r2SCAN meta-GGA predicts that AlPd3Pt2 (Cmmm, orthorhombic) has an absorptive part ε2 of the interband dielectric function averaged from 800 to 2500 nm of 54.
r2SCAN meta-GGA predicts that Mo2N2O6Ra3 (R-3m, rhombohedral) has an average Ra Bader charge of 1.66 e, an average Mo Bader charge of 2.43 e, an average O Bader charge of -1.22 e and an average N Bader charge of -1.26 e.